{"compound": "tetragonal MgSrSi", "space_group": "P4/nmm", "method": "PBE", "theoretical band gap [eV]": 0.00}